{"compound": "Li4SiGeO6", "space_group": "Cm", "method": "PW91", "mean electron mass [m_e]": 0.58}
{"compound": "3R-WS2", "space_group": "R3m", "system": "sheet, 5 layers", "method": "PBE0@PBE", "remark": "doubtful", "electron affinity [eV]": 3.6}